{"compound": "freestanding (101)-oriented Hf0.5Zr0.5O2 thin film 6 cation layers thick, cut from the ferroelectric orthorhombic Pca2_1 phase", "system": "P along c, Hf and Zr ordered on alternate planes, F⁻ adsorption on the positive side and F-for-O substitution on the negative side, 1 of each per 37 Å²", "method": "r2SCAN+rVV10", "remark": "not checked against measurements", "mean cation Bader charge in cation layer 1 (counted from the polarization's positive face) [e]": 2.63, "mean cation Bader charge in cation layer 2 (counted from the polarization's positive face) [e]": 2.66, "mean cation Bader charge in cation layer 3 (counted from the polarization's positive face) [e]": 2.67, "mean cation Bader charge in cation layer 4 (counted from the polarization's positive face) [e]": 2.67, "mean cation Bader charge in cation layer 5 (counted from the polarization's positive face) [e]": 2.67, "mean cation Bader charge in cation layer 6 (counted from the polarization's positive face) [e]": 2.62}
{"compound": "freestanding HfO2 membrane with (001) faces and 6 cation layers, derived from the tetragonal P42/nmc polymorph", "system": "indices referred to a 3.6 × 3.6 × 5.2 Å cell, 1 O adsorbed as peroxide per 25 Å² surface cell on each side", "method": "r2SCAN+rVV10", "remark": "not checked against measurements; it may have no barrier to the lower form; only metastable", "mean cation Bader charge in cation layer 1 (counted from the face with the higher vacuum level) [e]": 2.61, "mean cation Bader charge in cation layer 2 (counted from the face with the higher vacuum level) [e]": 2.66, "mean cation Bader charge in cation layer 3 (counted from the face with the higher vacuum level) [e]": 2.67, "mean cation Bader charge in cation layer 4 (counted from the face with the higher vacuum level) [e]": 2.67, "mean cation Bader charge in cation layer 5 (counted from the face with the higher vacuum level) [e]": 2.66, "mean cation Bader charge in cation layer 6 (counted from the face with the higher vacuum level) [e]": 2.61}
{"compound": "freestanding (011)-oriented ZrO2 thin film 8 cation layers thick, cut from the ferroelectric orthorhombic Pca2_1 phase", "system": "polar axis along c, 4 H2O adsorbed on each surface per 38 Å² cell", "method": "r2SCAN+rVV10", "remark": "not checked against measurements", "mean cation Bader charge in cation layer 1 (counted from the polarization's positive face) [e]": 2.68, "mean cation Bader charge in cation layer 2 (counted from the polarization's positive face) [e]": 2.69, "mean cation Bader charge in cation layer 3 (counted from the polarization's positive face) [e]": 2.68, "mean cation Bader charge in cation layer 4 (counted from the polarization's positive face) [e]": 2.68, "mean cation Bader charge in cation layer 5 (counted from the polarization's positive face) [e]": 2.68, "mean cation Bader charge in cation layer 6 (counted from the polarization's positive face) [e]": 2.68}